Computed values

At the r²SCAN level, BaZnTiSe4 (P4/nbm) shows a lowest Γ-point phonon frequency excluding acoustic modes (imaginary reported as negative) of 25.47 cm^-1, a mean high-frequency relative permittivity of 5.344, a direction-averaged n(0) of 2.312 and a birefringence (n_e − n_o) of 0.131.
At the r²SCAN level, tetragonal CaLa2Zn (No. 99) shows a computed band gap of 0.00 eV.
According to PBEsol, Ba2ScSbO6 (Fm-3m) (+2.25% biaxial strain in the (001) plane, other dimensions held) has a strain energy E_s of 14.64 meV per atom and a mean in-plane normal stress in the tension-positive convention of 7.139 GPa.
At the LDA level, orthorhombic Cs4H3Br (No. 47) shows a mean high-frequency relative permittivity of 3.186 and a direction-averaged n(0) of 1.785.
According to PBEsol+DMFT, tetragonal Mn2CoZn (No. 99) has a maximum PM-phase persistent d-shell moment of 3.512 Bohr magnetons and a largest instantaneous d-electron local moment of 3.655 Bohr magnetons.
At the r2SCAN+SOC level, tetragonal MgZrCu (No. 129) (lattice fixed to that of MgZrAg) shows a density of states within about 0.2 eV of the Fermi energy of 0.415 states/eV per atom.
At the rigid-ion Morse (force field) level, tetragonal Sr4ZnO5 (No. 139) (remark: without LO-TO splitting) shows a highest optical phonon frequency at Γ of 644 cm^-1.
According to LDA, orthorhombic TiWN (No. 74) has a heat of formation of -1.07 eV atom⁻¹.